vacant O site near the interface of orthorhombic-phase Hf₀.₅Zr₀.₅O₂(100) on amorphous Al₂O₃, a-Al₂O₃ side, 0.1 Å from interface 2, local coordination 2 Al + 1 Hf + 1 Zr
functional: HISS
remark: one site in one model; the same calculation in HSE06 missed its lab check
Et − EV (0/-1, o-Hf₀.₅Zr₀.₅O₂): 5.67 eV